When the band of the N-C stretch of CH2 bonded to C and N (mixed with the N-C stretch of CH3 bonded to N; 2 modes per cell) at the reacting site after the step O-H* + O-Hf(NEtMe)3* → (O)2Hf(NEtMe)2* + HNEtMe (earlier: Hf(NEtMe)4 binds at O-H and loses NEtMe as HNEtMe) on a-SiO2 terminated by OH at an areal density of 4.1 nm⁻² (in-plane cell area of 1.5 nm²) is calculated with rev-vdW-DF2 (remark: one small patch, and a learned potential made the glass; the product may have lower forms), the average length of the stretching bonds is 1.464 Å.